Calculated properties

Compound & System & Method & Remark & Bader effective charge of oxygen in the ground state [e] & Bader charge on O in the core-hole state, including the charge of the hole [e] \\
\hline
amorphous SiO2 with 4.1 OH groups/nm² & surface O atom (bonded to 2 Si, and to Al of the adsorbate; 0.7 Å below the adsorbate-free surface's top heavy atom) beside reacted AlMe3 (split into C2H6Al (on O) and CH3 (on Si)), adsorbate coverage of 0.69 per nm² & r2SCAN on r2SCAN+rVV10 geometries & one small patch, and a learned potential made the glass; the surface is metastable, as it has a lower form; other products may be lower & -1.66 & -0.96 \\